TiSnO4 (Cmmm) was studied in DFT-r2SCAN, where its bulk modulus equals 221 GPa.